Computed values

Formula, Symmetry, Case, Theory, Remark, Result
c-Si, -, "tin–gallium defect pair (Sn_{Si}–Ga_{Si}), charge 0, spin 1/2, about C3v symmetry, nucleus: Si with 4 Si at 2.35 to 2.36 Å, 3.87 Å from the atom with the most spin, mean of 3 alike", DD-PBE0 on HSE06 geometries, probably depends on the cell's size, Voronoi spin population of the atom 0.025 electrons
alpha-quartz SiO2, P3221, "Al on Si's site next to interstitial Cu, charge -1, spin 1/2, about C2 symmetry, nucleus: Cu with 2 O at 2.07 Å and 1 Si at 2.30 Å, part of the defect and with the most spin", r2SCAN on HSE06 geometries, this charge is never the stable one, Voronoi spin population of the atom 0.323 electrons
beta-Si3N4, P63/m, "Fe on Si's site, charge +1, spin 5/2, about Cs symmetry, nucleus: Fe with 4 N at 1.84 to 2.00 Å, part of the defect and with the most spin", HSE06 hybrid DFT, a state with opposed spins is lower; not HSE06's ground state, Voronoi spin population of the atom 3.833 electrons; PAW-sphere s spin population of the atom 0.021 electrons; p contribution to the site's PAW-sphere spin magnetisation 0.081 electrons; d-projected spin magnetization within the atom's PAW sphere 3.650 electrons
4H-SiC, #186, "silicon-site zinc, 4H polytype, charge 0, spin 1, on the hexagonal site of Si, about Cs symmetry, nucleus: Si with 4 C at 1.87 to 1.90 Å, 3.71 Å from the atom with the most spin, mean of 2 alike", DD-PBE0 on HSE06 geometries, -, Voronoi spin population of the atom 0.011 electrons
monoclinic HfO2, P21/c, "Si on Hf's site, charge +1, spin 1/2, about C1 symmetry, nucleus: Hf with 7 O at 2.03 to 2.27 Å, 2.15 Å from the atom with the most spin", PBEsol on HSE06 geometries, -, Voronoi spin population of the atom -0.001 electrons